First-principles data

Task: estimate the PBE0-D3(BJ) result for the gas-phase reaction [SnMe2]2 → 2 SnMe2.
Answer: ΔH_diss(298 K) 129.0 kJ mol⁻¹ and ΔS of reaction at T = 298 K and p = 1 bar 157 J/(mol K)

Task: estimate the rev-vdW-DF2 result for the reaction Co(acac)2(g) + H2(g) → Co(s) + 2 CH3CCH(g) + C2H4(g) + 2 CO(g) + 2 H2O(g) (acac: acetylacetonate) (remark: this method missed its lab check, putting depositions too far uphill).
Answer: reaction energy from total electronic energies 6.14 eV, Gibbs free energy of reaction at 200 °C and 1 bar partial pressure of each gas 1.76 eV, Gibbs free energy of reaction at 300 °C and 1 bar partial pressure of each gas 0.91 eV and Gibbs free energy of reaction at 400 °C and 1 bar partial pressure of each gas 0.08 eV

Task: estimate the r²SCAN on r²SCAN+rVV10 geometries result for a surface Cu atom (bonded to 12 Cu; 2.0 Å below the surface's top heavy atom; one of 16 alike) of bare (111)-oriented copper surface.
Answer: Bader effective charge of copper in the ground state 0.03 e and Bader charge on core-ionised Cu, counting the hole's positive charge 0.56 e

Task: estimate the optB88-vdW//rev-vdW-DF2 result for adsorbed SiBr2(CH3)2 on W(110) (remark: the same calculation in rev-vdW-DF2 missed its lab check on binding energies).
Answer: ΔG of adsorption at 200 °C and a pressure of 10 Pa, harmonic adsorbate model 0.32 eV, ΔG of adsorption at 300 °C and a pressure of 10 Pa, harmonic adsorbate model 0.57 eV and ΔG of adsorption at 400 °C and a pressure of 10 Pa, harmonic adsorbate model 0.82 eV